With transition-state theory on r2SCAN+rVV10, we obtain for the reaction [C5H6O2]H* + RuCp2 → [C5H6O2]Ru(C5H5)* + CpH (RuCp2 = bis(cyclopentadienyl)ruthenium) at a full inhibitor layer of acetylacetone (enol) (bound by Hacac → C5H7O2* + ½ H2; 2.5 per nm²), less one molecule per cell, on clean (0001) surface of ruthenium (1.57 nm² surface unit cell, gas-phase pressure of 10 Pa) (remark: not checked against measurements; from a constrained structure, not a true saddle; with estimated vibrations) a log₁₀ of the Arrhenius prefactor for the surface reaction starting from the adsorbed state, in s⁻¹, at 250 °C of 12.1 and a decadic logarithm of the rate coefficient in s⁻¹ for reaction out of the adsorbed state at 250 °C of 3.4.

With transition-state theory on r2SCAN+rVV10, we obtain for the reaction Ru(tmm)(CO)2* + H2 → RuH(CO)2(tmm·H)* (and then RuC6H8O2 leaves to the gas) on amorphous Si3N4 with 4.3 NH2 and 4.3 NH per nm², carrying the product of Ru(tmm)(CO)3 → Ru(tmm)(CO)2* + CO (1.16 nm² surface unit cell, gas-phase pressure of 10 Pa) (remark: not checked against measurements; its edge-sharing tetrahedra may be unusually reactive; one patch of a glass that a learned potential made; the slab has a lower form) a log₁₀ of the Arrhenius prefactor for the surface reaction starting from the adsorbed state, in s⁻¹, at 250 °C of 12.0 and a decadic logarithm of the rate coefficient in s⁻¹ for reaction out of the adsorbed state at 250 °C of 2.4.

Calculations on the reaction MoCl5 → MoCl4* + Cl* at a full inhibitor layer of butylphosphonic acid (bound by BuPO3H2 + OH* → PC4H10O3* + H2O; 5.4 per nm²), less one molecule per cell, on amorphous Al₂O₃ film surface with an areal OH density of 7.2/nm² (1.11 nm² surface unit cell, gas-phase pressure of 10 Pa) with transition-state theory on r2SCAN+rVV10 (remark: not checked against measurements; an unconfirmed saddle; one patch of a glass that a learned potential made; the reference layer relaxed to a lower form; the slab has a lower form; with estimated vibrations) yield a log₁₀ of the Arrhenius prefactor for the surface reaction starting from the adsorbed state, in s⁻¹, at 400 °C of 13.2 and a decadic logarithm of the rate coefficient in s⁻¹ for reaction out of the adsorbed state at 400 °C of -2.8.

With transition-state theory on r2SCAN+rVV10, we obtain for the reaction [C2H3O2]* + Hf(NO3)4 → NO3* + [C2H3O2]Hf(NO3)3 at a full inhibitor layer of acetic acid (bound by AcOH + OH* → C2H3O2* + H2O; 3.4 per nm²), less one molecule per cell, on amorphous SiO2 with 4.1 OH per nm² (1.45 nm² cell, gas at 10 Pa) (remark: not checked against measurements; one patch of a glass that a learned potential made; the slab has a lower form; with estimated vibrations) a log₁₀ of the Arrhenius prefactor for the surface reaction starting from the adsorbed state, in s⁻¹, at 250 °C of 13.1 and a decadic logarithm of the rate coefficient in s⁻¹ for reaction out of the adsorbed state at 250 °C of -6.8.

With transition-state theory on r2SCAN+rVV10, we obtain for the reaction [C6H6N]* + HfCl4 → Cl* + [C6H6N]HfCl3 at a full inhibitor layer of aniline (bound by aniline → C6H6N* + ½ H2; 4.5 per nm²) on clean TiN (100) facet (1.78 nm² surface unit cell, gas-phase pressure of 10 Pa) (remark: not checked against measurements; from a constrained structure, not a true saddle; the constraint may raise the top; with estimated vibrations) a log₁₀ of the Arrhenius prefactor for the surface reaction starting from the adsorbed state, in s⁻¹, at 250 °C of 11.6 and a decadic logarithm of the rate coefficient in s⁻¹ for reaction out of the adsorbed state at 250 °C of -1.8.

With transition-state theory on r2SCAN+rVV10, we obtain for the reaction O-H* + Hf(MeCp)2Me(OMe) → O-Hf(MeCp)2(OMe)* + CH4 (Hf(MeCp)2Me(OMe) = methoxo(methyl)bis(methylcyclopentadienyl)hafnium) at a full inhibitor layer of acetic acid (bound by AcOH + OH* → C2H3O2* + H2O; 6.7 per nm²), less one molecule per cell, on amorphous HfO₂ film surface with an areal OH density of 6.7/nm² (1.19 nm² surface unit cell, gas-phase pressure of 10 Pa) (remark: not checked against measurements; a lower path may exist; a spectator ligand has slipped on or left its metal; a surface atom is drawn up, over an unknown barrier; an unconfirmed saddle; one patch of a glass that a learned potential made; with estimated vibrations) a log₁₀ of the Arrhenius prefactor for the surface reaction starting from the adsorbed state, in s⁻¹, at 250 °C of 10.1 and a decadic logarithm of the rate coefficient in s⁻¹ for reaction out of the adsorbed state at 250 °C of -5.6.

Calculations on the reaction MoCp2H2 → MoH2(C5H5)* + C5H5* (MoCp2H2 = bis(cyclopentadienyl)dihydridomolybdenum) on clean (111) surface of copper (0.88 nm² surface unit cell, gas-phase pressure of 10 Pa) with transition-state theory on r2SCAN+rVV10 (remark: this method missed its lab check on sticking probabilities; a higher saddle may lie on the way; the saddle covers only part of the step; with estimated vibrations) yield a log₁₀ of the Arrhenius prefactor for the surface reaction starting from the adsorbed state, in s⁻¹, at 250 °C of 13.3 and a decadic logarithm of the rate coefficient in s⁻¹ for reaction out of the adsorbed state at 250 °C of 4.8.

Calculations on the reaction Mo(PhEt)2 → Mo(PhEt)* + PhEt* (Mo(PhEt)2 = bis(ethylbenzene)molybdenum) on clean (110) surface of molybdenum (1.12 nm² surface unit cell, gas-phase pressure of 10 Pa) with transition-state theory on r2SCAN+rVV10 (remark: this method missed its lab check on sticking probabilities; a higher saddle may lie on the way; crowded by its periodic images; the adsorbed molecule has a nearly broken bond; the saddle may be that of another motion; with estimated vibrations) yield a log₁₀ of the Arrhenius prefactor for the surface reaction starting from the adsorbed state, in s⁻¹, at 250 °C of 15.2 and a decadic logarithm of the rate coefficient in s⁻¹ for reaction out of the adsorbed state at 250 °C of 6.5.

Calculations on the reaction HfCp(OMe)3 → Hf(C5H5)(OMe)2* + OMe* (opening one of the surface's Si-Si bonds; HfCp(OMe)3 = (cyclopentadienyl)trimethoxohafnium) on Si(100)-(2×1) with H-Si-Si-H surface dimers (one H per dimer atom) (1.18 nm² surface unit cell, gas-phase pressure of 10 Pa) with transition-state theory on r2SCAN+rVV10 (remark: this method missed its lab check on sticking probabilities; a lower path may exist; with estimated vibrations) yield a log₁₀ of the Arrhenius prefactor for the surface reaction starting from the adsorbed state, in s⁻¹, at 250 °C of 11.4 and a decadic logarithm of the rate coefficient in s⁻¹ for reaction out of the adsorbed state at 250 °C of -9.2.

Calculations on the reaction Hf(NMe2)4 → Hf(NMe2)3* + NMe2* (Hf(NMe2)4 = tetrakis(dimethylamido)hafnium) at a full inhibitor layer of HCOOH (bound by HCOOH → CHO2* + ½ H2; 7.4 per nm²) on clean (110) surface of tungsten (1.48 nm² surface unit cell, gas-phase pressure of 10 Pa) with transition-state theory on r2SCAN+rVV10 (remark: not checked against measurements; from a constrained structure, not a true saddle; the inhibitors move aside, over an unknown barrier; with estimated vibrations) yield a log₁₀ of the Arrhenius prefactor for the surface reaction starting from the adsorbed state, in s⁻¹, at 250 °C of 12.8 and a decadic logarithm of the rate coefficient in s⁻¹ for reaction out of the adsorbed state at 250 °C of -24.2.

With transition-state theory on r2SCAN+rVV10, we obtain for the reaction O-H* + Hf(MeCp)2Me(OMe) → O-Hf(MeCp)2(OMe)* + CH4 (Hf(MeCp)2Me(OMe) = methoxo(methyl)bis(methylcyclopentadienyl)hafnium) on Cu2O(100) with 5.6 bridging OH per nm² (a model of copper's native oxide) (1.43 nm² cell, gas at 10 Pa) (remark: this method missed its lab check on sticking probabilities; with estimated vibrations) a log₁₀ of the Arrhenius prefactor for the surface reaction starting from the adsorbed state, in s⁻¹, at 250 °C of 12.1 and a decadic logarithm of the rate coefficient in s⁻¹ for reaction out of the adsorbed state at 250 °C of 4.8.

With transition-state theory on r2SCAN+rVV10, we obtain for the reaction O-H* + Hf(NMe2)4 → O-Hf(NMe2)3* + HNMe2 (Hf(NMe2)4 = tetrakis(dimethylamido)hafnium) at a full inhibitor layer of ethanol (bound by EtOH + OH* → C2H5O* + H2O; 4.1 per nm²), less one molecule per cell, on amorphous TiO₂ film surface with an areal OH density of 4.1/nm² (1.46 nm² surface unit cell, gas-phase pressure of 10 Pa) (remark: not checked against measurements; one patch of a glass that a learned potential made; with estimated vibrations) a log₁₀ of the Arrhenius prefactor for the surface reaction starting from the adsorbed state, in s⁻¹, at 250 °C of 13.1 and a decadic logarithm of the rate coefficient in s⁻¹ for reaction out of the adsorbed state at 250 °C of 1.2.